First-principles data

With EAM (force field), we obtain for TaMoCo4Al2 (P4/mmm) (+1.5% biaxial strain in the (001) plane) an energy relative to the unstrained structure of 0.678 meV per atom and an average in-plane stress (σxx + σyy)/2 (tensile > 0) of 0.649 GPa. With AK13, we obtain for Ac2ZnO4 (I4/mmm) (-0.5% isotropic strain within the (001) plane) an electron effective mass of 0.61 mₑ. Calculations on Pd3Si (Pm-3m) with SCAN yield a formation enthalpy of -0.4 eV/atom. Experimentally, Pd3Si (Pnma) has a formation enthalpy of -253 kJ/mol (298 K). Calculations on RuRbO3 (R-3m) with SevenNet-l3i5 (machine-learned potential) yield a formation enthalpy of -1.1 eV/atom.